Calculated properties

formula & symmetry & case & functional & work function [eV] \\
\hline
(100)-oriented monoclinic Ta$_5$Mo surface & C2/m & slab thickness = 14.7 Å & r2SCAN+SOC & 3.80 \\
(110)-oriented tetragonal WRh surface & P4/mmm & slab thickness = 7.7 Å & r2SCAN+rVV10 & 4.77 \\
(10-11)-oriented rhombohedral GaGeSb surface & R-3m & slab thickness = 14.5 Å & DFT (PBEsol) & 4.52 \\
(100)-oriented tetragonal HfZrAg surface & I4mm & slab thickness = 6.4 Å & TM & 3.54 \\